When the reaction Si3H8* → SiH3SiH2* + SiH3* on Si/Ti-terminated C54-TiSi2(131) (axes a < b < c) is calculated with harmonic transition-state theory on r2SCAN+rVV10//rev-vdW-DF2 (remark: the same calculation in rev-vdW-DF2 missed its lab check on barriers; it probably has a faster way to split; only an estimate, as no saddle converged), the log10 of the forward rate constant in s⁻¹ (200 °C) is 10.3, the log10 of the forward rate constant in s⁻¹ (300 °C) is 10.8, the log10 of the forward rate constant in s⁻¹ (400 °C) is 11.1 and the log10 of the reaction probability per collision from the gas (300 °C) is 0.0.
When the reaction N2H4 → NHNH2* + H* (dissociative adsorption) on bare (10-10) surface of wurtzite ZnO (1.34 nm² supercell) is calculated with r2SCAN+rVV10, the H-O distance at the transition state (a bond that the reaction forms) is 1.23 Å, the N-Zn distance at the transition state (a bond that the reaction forms) is 2.01 Å, the H-N distance at the transition state (a bond that the reaction breaks) is 1.31 Å and the lower bound on the transition state's imaginary frequency is 1135 cm-1.
We ran r2SCAN with semicore states on an O atom (bonded to 3 Ga and 1 Zn at 1.86 to 2.10 Å) in amorphous Ga-Zn oxide (Ga:Zn = 5:1) (defect-free, quenched sample 8) (remark: such values missed their lab check; a learned potential made the glass) and found that its quadrupole coupling C_Q of ¹⁷O is -3.47 MHz.
When the etch step (*O)SiF3 + HCl(g) → *OH + SiClF3(g) (HCl breaking the last Si-O back bond; once the site has reacted with 2 HF) on α-quartz SiO2(10-10) with 7.6 vicinal silanols per nm² (1.31 nm² cell) is calculated with HSE06-D3(BJ)//r2SCAN+rVV10 with a CCSD(T) cluster correction (remark: r2SCAN+rVV10 missed its lab check on barriers; a higher saddle may lie on the way), the activation barrier (from the adsorbed state) is 1.57 eV, the transition-state energy (relative to the separated reactants) is 1.19 eV and the reverse barrier (from the adsorbed products) is 1.09 eV.
We ran r²SCAN on an O atom (bonded to 3 Ga; 2.79 Å from the defect) at an O vacancy holding one H (charge +1; as H on metal; the missing O was bonded to 3 Ga; nearest metals Ga at 1.9 Å, Ga at 2.1 Å, Ga at 2.4 Å, Ga at 3.4 Å and Ga at 3.6 Å) in amorphous ternary oxide containing indium and gallium in a mole ratio of 1 to 5 (remark: such values missed their lab check; a learned potential made the glass; includes a lasting rearrangement of the glass) and found that its quadrupole coupling C_Q of ¹⁷O is 5.48 MHz and its field-gradient asymmetry η is 0.33.
We ran r2SCAN+rVV10 on the Pd_n cluster (n = 3) on a 4H-SiC(0001) slab with all top Si atoms singly H-terminated (lowest energy found, reactions with the surface allowed) (remark: this method missed its lab check; it reacts with the surface, and a lower structure may well be missing) and found that its binding energy per atom against isolated adatoms (positive if bound) is 0.64 eV and its binding energy per atom against free atoms (positive if bound) is 3.36 eV.
We ran r2SCAN on HSE06 geometries on La on Hf's site next to Sn on Hf's site in monoclinic HfO2 (P21/c) (charge 0, spin 1/2, about C1 symmetry, nucleus: Hf with 7 O at 2.03 to 2.21 Å, 2.18 Å from the atom with the most spin) and found that its net spin on the atom (in its Voronoi cell) is -0.006 electrons.
When Rh diffusion by exchange with a vacancy in tantalum carbide (TaC) (#225) (Ta-substitutional, in a pair with V_Ta, rich limits at Δμ_i = 0 or zero vacancy formation energy, whichever is reached first, without other compounds) is calculated with optB86b-vdW on r2SCAN geometries (remark: the same calculation in r2SCAN missed its lab check; diffusion in real samples may be far faster), the activation energy of diffusion with equilibrium vacancies (Ta-rich) is 7.46 eV and the activation energy of diffusion with equilibrium vacancies (C-rich) is 6.86 eV.
We ran PBEsol on r2SCAN geometries on Be_Si in rhodium silicide (RhSi) (#62) (remark: not checked against measurements) and found that its solution energy (against bulk Be and bulk Si) is 1.20 eV.
When gas-phase NH3 activation by CoH(PF3)3 through oxidative addition to yield CoH2(NH2)(PF3)3 is calculated with ωB97M-V//ωB97X-D3(BJ) (remark: this method missed its lab check on transition metals' reaction enthalpies; a species has a lower, rearranged form; the path may end in a higher isomer of the product; a species is a high-lying quintet, not what would really form), the reaction enthalpy at 298 K is 298.2 kJ/mol, the Gibbs energy of reaction at 100 °C and 1 bar is 340.3 kJ/mol, the Gibbs energy of reaction at 200 °C and 1 bar is 352.1 kJ/mol, the Gibbs energy of reaction at 300 °C and 1 bar is 363.6 kJ/mol and the Gibbs energy of reaction at 400 °C and 1 bar is 374.9 kJ/mol.
We ran r²SCAN on Ga migration by the interstitial mechanism in TaSi2 (P6222) and found that its magnetic moment of Ga (in the lowest state) is 0 μB, its relaxation volume (in the lowest state) is 20.3 Å³, its shortest Ga-Si distance (in the lowest state) is 2.24 Å and its shortest Ga-Ta distance (in the lowest state) is 2.52 Å.
We ran r2SCAN+rVV10//rev-vdW-DF2 on CH3CH(CH3)OH* dissociation to CH3CH(CH2)OH* + H* on Br/Mo(110) with 5.3 Br atoms/nm² (supercell area of 1.12 nm²) (remark: the same calculation in rev-vdW-DF2 missed its lab check on clean surfaces' barriers) and found that its energy of the transition state less that on the clean surface, both relative to the gas is 0.51 eV.
We ran rev-vdW-DF2 on Ni(dmap)2 adsorbed on Ni/Si-terminated NiSi(111) precovered with 2.6 H per nm² (1.54 nm² cell, dmap: 1-dimethylamino-2-propoxide) (remark: this method missed its lab check on clean surfaces) and found that its adsorption energy (negative if bound) is -3.99 eV.
When W_i in zinc-blende Si0.5Ge0.5 (an ordered alloy, charge +1, spin 1/2, about C3v symmetry, nucleus: W with 4 Si at 2.44 to 2.52 Å and 6 Ge at 2.79 to 2.87 Å, part of the defect and with the most spin) is calculated with PBEsol on HSE06 geometries (remark: transition-metal guests' couplings missed their lab check; sensitive to the k-mesh; rough, as it's sensitive to the k-mesh; the orbital term is left out, and may be large; the isotropic part lacks core polarization), the axial ¹⁸³W hyperfine coupling b (A∥ = a + 2b) is 3.54 MHz.
We ran RPBE//rev-vdW-DF2 on the reaction Ir(EtCp)(cod)* → Ir(cod)* + (EtCp)* on Ir(211) precovered with 5.5 H per nm² (1.82 nm² cell, cod: 1,5-cyclooctadiene) (remark: an adsorbate's ring lies on the surface, and has nearly left its metal; the barrier may be far too high, as the path may not begin at the reactant's lowest pose; DFT didn't follow the whole path; the reactant is unbound in this method, so this means little) and found that its activation barrier from the adsorbed reactant is 0.58 eV.
When the bound Cl–vacancy pair, with the vacancy on the N site, in titanium aluminum nitride (TiAlN2) (#141) (Cl next to 3 Al, 3 Ti and 2 N) is calculated with r2SCAN+rVV10 on rescaled r2SCAN geometries (remark: not checked against measurements; the small cell strains the interstitial, raising its energy), the binding energy of interstitial Cl to the vacancy (positive if they attract, without zero-point energy) is 6.50 eV and the binding energy of interstitial Cl to the vacancy (positive if they attract, with zero-point energy from r2SCAN) is 6.50 eV.
When C_N-O_N in aluminum nitride (AlN) (charge -1, spin 1/2, about Cs symmetry, nucleus: C with 4 Al at 1.89 to 1.90 Å, part of the defect, 3.57 Å from the atom with the most spin) is calculated with DD-PBE0 on HSE06 geometries (remark: this charge is never the stable one; rough, as it's sensitive to the k-mesh), the isotropic ¹³C hyperfine coupling a is 5.70 MHz and the axial ¹³C hyperfine coupling b (A∥ = a + 2b) is 0.55 MHz.
We ran r2SCAN with semicore states on a Zn atom (bonded to 4 O at 1.92 to 2.06 Å) in amorphous ternary oxide containing indium and zinc in a mole ratio of 1 to 5 (melt-quench model no. 5, without defects) (remark: such values missed their lab check; a learned potential made the glass) and found that its quadrupole coupling C_Q of ⁶⁷Zn is -17.5 MHz.
When an O atom (bonded to 4 Ga at 1.90 to 2.19 Å; 4.8 Å from the defect's centre; 3.5 Å into the β-Ga2O3 from the interface) at an O vacancy (charge +2; 3.1 Å into the β-Ga2O3 from the interface) in a stack of amorphous Al2O3 on β-Ga2O3(-201) is calculated with PBEsol ΔSCF on HSE06 geometries (remark: atoms' shifts narrowly missed their lab check; one small model of the interface; the glass has partly ordered), the core-level O 1s binding-energy shift (relative to the mean line inside the β-Ga2O3 without the defect) is 0.55 eV, the initial-state part of the O 1s shift (relative to the mean line inside the β-Ga2O3 without the defect) is 0.70 eV and the final-state (screening) part of the O 1s shift (relative to the mean line inside the β-Ga2O3 without the defect) is -0.15 eV.
When the etch step (*N)2(*NH)SiF + H2O(g) → (*N)(*NH)SiF(OH) + *NH (H2O breaking the Si-N back bond (to *N)) on amorphous Si3N4 with 4.3 F and 4.3 NH per nm² (at the Si that starts bonded to F at 1.59, N at 1.69, N at 1.80 and N at 1.84 Å, whose 1.84 Å bond breaks, 1.16 nm² cell) is calculated with r2SCAN+rVV10 (remark: not checked against measurements; one patch of a glass that a learned potential made; one site of one small amorphous model; the surface is metastable, as it has a lower form), the adsorption energy before reaction (negative if bound) is -0.64 eV.
We ran HSE06 on r2SCAN+rVV10 geometries on rs-GaN with 25 cation% Be and 25 cation% Zr (fully relaxed, single Ga24Be12Zr12N48 SQS) (remark: not checked against measurements) and found that its highest filled level relative to the wurtzite phase's (aligned at the anions) is -0.07 eV and its lowest empty level relative to the wurtzite phase's (aligned at the anions) is -0.26 eV.
When a Zn atom (bonded to 5 O; to 4 O without the defect; 3.35 Å from the defect) at an O vacancy holding two H (charge 0; as two H on metals; the missing O was bonded to 2 Ga and 2 Zn; nearest metals Zn at 1.9 Å, Ga at 2.0 Å, Ga at 2.1 Å, Zn at 2.4 Å and Zn at 3.4 Å) in a-In–Ga–Zn–O with cation ratio In:Ga:Zn = 1:3:2 is calculated with HSE06 on r2SCAN geometries (remark: such values missed their lab check; a learned potential made the glass), the quadrupole coupling C_Q of ⁶⁷Zn is -24.6 MHz.
We ran HSE06 ΔSCF on r2SCAN geometries on a Ga atom (neighbours O at 1.87, 1.94, 1.95, 1.96 and 2.06 Å; nearest metal Ga at 2.77 Å) in a-In–Ga–Zn–O with cation ratio In:Ga:Zn = 1:1:2 (melt-quench model no. 8, without defects) (remark: not checked against measurements; a learned potential made the glass) and found that its core-level Ga 2p binding-energy shift (relative to its element's mean in the defect-free film) is -0.01 eV.
We ran r2SCAN ΔSCF on HSE06 geometries on a Ge atom (bonded to 1 O at 1.80 Å and 3 Ge at 2.42 to 2.44 Å; 1.7 Å into the Ge from the interface) in a stack of Ge(001)–GeO2 interface (remark: atoms' shifts narrowly missed their lab check; one small model of the interface) and found that its core-level Ge 2p binding-energy shift (relative to the mean line inside the Ge) is 0.49 eV.
We ran DD-PBE0 on HSE06 geometries on N_O-N_O in magnesium oxide (MgO) (charge -1, spin 1/2, about D2h symmetry, nucleus: Mg with 1 N at 2.09 Å and 5 O at 2.12 to 2.14 Å, 2.09 Å from the atom with the most spin, mean of 4 alike) and found that its quadrupole coupling eQVzz/h of ²⁵Mg is -7.37 MHz and its net spin on the atom (in its Voronoi cell) is -0.002 electrons.
We ran transition-state theory with Eckart tunneling on ωB97M-V//ωB97X-D3(BJ) on the protolytic elimination of CH4 from Sn(CH3)3I + HI to form Sn(CH3)2I2 in the gas phase (remark: this method missed its lab check on rates) and found that its log10 of the reaction probability per collision (100 °C, high-pressure limit) is -16.3, its log10 of the reaction probability per collision (200 °C, high-pressure limit) is -13.8, its log10 of the reaction probability per collision (300 °C, high-pressure limit) is -12.2 and its log10 of the reaction probability per collision (400 °C, high-pressure limit) is -11.0.
When an MFM capacitor at V = 0 (film: Pca21 Hf0.5Zr0.5O2 (001), both electrodes: V (111)) (film: 8 cation layers, ordered alloy, single domain, electrodes: BCC V strained to film, interfaces: abrupt, polarization reference: cubic fluorite) is calculated with RPBE on r2SCAN+rVV10 geometries (remark: not checked against measurements; an electrode reconstructed), the out-of-plane electric field in the film (negative if it opposes the polarization) is 1.2 MV/cm.
We ran PBEsol on r2SCAN+rVV10 geometries on a free-standing (110) film of 6 cation layers cut from rutile (P42/mnm) TiO2 (2×1 cell, bare, doped with 2 Dy for Ti and 1 O vacancy per 38 Å² cell, dopants in the second cation layer) (remark: the same calculation in r2SCAN+rVV10 missed its lab check) and found that its segregation energy from the film's middle (negative if favorable) is -0.222 eV per Dy.
We ran rev-vdW-DF2 on the band of the antisymmetric C-H stretch of CH3 bonded to three Ru (6 modes per cell) at the reacting site after the step AlMe2* → AlMe* + Me* (earlier: AlMe3 monomer dissociates at its bond to Me) on uncovered (0001) face of ruthenium (1.0 nm² surface cell) (remark: not checked against measurements; one Me had left the Al atom beforehand, which the equation doesn't show; the product may have lower forms) and found that its infrared intensity (per cell, field normal to the surface) is 0.0 km/mol.
We ran r²SCAN on polar orthorhombic (Pca21) ZrO2 with La on 6.25% of the cation sites and compensating vacancies on 1.56% of the O sites (clamped to the polar phase's (001) plane at -1% biaxial strain, in its own lowest orientation, one quasi-random Zr30La2O63 cell) (remark: not checked against measurements) and found that its shortest edge of the pseudocubic cell is 5.048 Å, its middle edge of the pseudocubic cell is 5.177 Å and its longest edge of the pseudocubic cell is 5.264 Å.
We ran DD-PBE0 on HSE06 geometries on Cl on O's site next to interstitial F in monoclinic ZrO2 (P21/c) (charge +1, spin 1/2, on the O site with 3 Zr at a mean 2.09 Å, about C1 symmetry, nucleus: F with 3 Zr at 2.19 to 2.50 Å, 1 O at 2.40 Å and 1 Cl at 2.49 Å, part of the defect, 3.96 Å from the atom with the most spin) (remark: this charge is never the stable one) and found that its isotropic ¹⁹F hyperfine coupling a is 7.29 MHz, its axial ¹⁹F hyperfine coupling b (A∥ = a + 2b) is 12.5 MHz and its net spin on the atom (in its Voronoi cell) is 0.007 electrons.
When Cr on Al's site in rhombohedral LaAlO3 (R-3c) (in its lowest form at each charge) is calculated with HSE06 (remark: rough, as the host's stress is far from linear; the supercell may bias an open shell's anisotropy; not checked against measurements), the change in formation energy at a hydrostatic volume change of -1.5% (charge +2, Fermi level at the valence band top) is 26 meV, the change in formation energy at a hydrostatic volume change of +1.5% (charge +2, Fermi level at the valence band top) is -28 meV, the change in formation energy at +2% biaxial strain in the (001) plane (charge +2, Fermi level at the valence band top) is 111 meV, the change in formation energy at -1% strain under uniaxial stress along [100] in the most favourable orientation (charge +2, Fermi level at the valence band top) is 144 meV and the change in formation energy at +1% strain under uniaxial stress along [100] in the most favourable orientation (charge +2, Fermi level at the valence band top) is 42 meV.